First-principles data

r²SCAN run on Sc6Co2In (space group Immm, No. 71) finished: average screening-induced shift of the scandium 2p3/2 level = 0.04 eV
r²SCAN run on Sc3C2 (space group R-3m, No. 166), element: Sc finished: average screening-induced shift of the scandium 2p3/2 level = 0.83 eV